* Mo₂Y₂Ge₂C, thin film exposing the (100) face, ~9 Å thick, indexed on the ordered crystal's axes, outermost Mo replaced by Cr: HSE06 net magnetization 0.66 μ_B/atom
* CoCdOS, thin film exposing the (100) face, ~11 Å thick, indexed on the ordered crystal's axes, outermost Cd replaced by Pb: HSE06 (remark: doubtful: the cells may differ in a second way, such as a distortion that only some of them made, so their differences needn't come from the stated change) maximum site-projected spin moment 2.544 μB
* BeCd3S2Te2 (R3m), (11-20) surface, 4.2 Å film: HSE06 electron affinity χ 3.20 eV
* Be₂MgN₂ (P-3m1, no. 164), (10-11) facet, film 11.4 angstroms in thickness: r2SCAN electron affinity χ 0.95 eV
* NiThSi (I4₁md, no. 109), (1 1 0) facet, film 7.1 angstroms in thickness: SevenNet-l3i5 (machine-learned potential) surface energy 1.37 J/m²
* Mo₂TaS₃Se₃ (Cm, no. 8), two-dimensional crystal, 1 layer thick: HSE06+D3(BJ) calculated bandgap energy 0.00 eV
* Mn5Si3-type Y₅Si₃: mBEEF electronic density of states near the Fermi level (within about 0.4 eV) 0.535 states/eV per atom
* CdK₂Cl₄ (C2/m, no. 12), Se_Cl center (next to 2 Cd), 1 in every 16 substituted: CAM-B3LYP calculated gap between the highest occupied and lowest unoccupied levels 5.099 eV, total spin magnetic moment of the cell 1 μB, maximum site-projected spin moment 0.541 μB
* Cu₅IrZr₆ (Cmmm, no. 65): HSE06 (remark: doubtful: it includes the strain energy of another functional's geometry) ΔHf -0.26 eV/atom
* CdGePAs (C2, no. 5), Sb_Ge center, 1 in every 10 substituted: r2SCAN+D3(BJ)-ATM (remark: doubtful) energy of substitution 1.32 eV
* NiCoRu (I4mm, no. 107): MACE-MPA-0 (machine-learned potential) lowest optical-branch frequency at the BZ center (negative for an imaginary mode) 144.7 1/cm
* Ta₂ZrSi₂ (P4/mbm, no. 127): PBEsol ΔHf -0.71 eV/atom